Crystal, Symmetry, Functional, Result
Fe8Co, "I4/mmm, no. 139", DFT (PBEsol), ħω_p (majority spin) 5.0 eV; majority-spin density of states at the Fermi level 0.61 per eV per atom; e–ph coupling parameter λ_maj of majority-spin electrons 0.24; electron–phonon transport coupling constant λ_tr for majority-spin carriers 0.26; ω_p for minority-spin electrons 3.4 eV; minority-spin DOS at E_F 0.28 per eV per atom
ThNi2H2, "P6/mmm, no. 191", r2SCAN meta-GGA, "ħω_p,a 4.7 eV; plasma frequency ω_p along c 6.3 eV"
Hf2S, P-3m1, PBEsol + spin-orbit coupling, ħΩ_p 3.2 eV; root mean square electron velocity on the Fermi surface 0.56 ×10⁶ m/s; logarithmic moment ω_ln of the Eliashberg function 15 meV; coupling-weighted RMS phonon energy 20 meV; EPC constant λ × second moment of the phonon energy ⟨ω²⟩ 78 meV²; energy below which phonons contribute 50% of the EPC constant λ 15 meV
La3Ni4Si4, "Immm, no. 71", r2SCAN meta-GGA, "ħω_p,a 3.7 eV; plasma energy ħω_p in the b direction 3.4 eV; plasma frequency ω_p along c 2.8 eV"
ScNiCu, "Cmcm, no. 63", r2SCAN meta-GGA, ħΩ_p 4.3 eV; root mean square electron velocity on the Fermi surface 0.39 ×10⁶ m/s; logarithmic moment ω_ln of the Eliashberg function 16 meV; coupling-weighted RMS phonon energy 19 meV; EPC constant λ × second moment of the phonon energy ⟨ω²⟩ 120 meV²; energy below which phonons contribute 50% of the EPC constant λ 17 meV
Nb3S2, "I4/mmm, no. 139", r2SCAN meta-GGA, ħΩ_p 4.2 eV; root mean square electron velocity on the Fermi surface 0.55 ×10⁶ m/s; logarithmic moment ω_ln of the Eliashberg function 20 meV; coupling-weighted RMS phonon energy 23 meV; EPC constant λ × second moment of the phonon energy ⟨ω²⟩ 260 meV²; energy below which phonons contribute 50% of the EPC constant λ 20 meV
Sr2IrPt3Al4, "P-4m2, no. 115", r2SCAN meta-GGA, "ħω_p,a 4.3 eV; plasma frequency ω_p along c 3.5 eV"
CaSb2, P21/m, PBEsol + spin-orbit coupling, "ħω_p,a 5.6 eV; plasma energy ħω_p in the b direction 1.8 eV; plasma frequency ω_p along c 4.9 eV"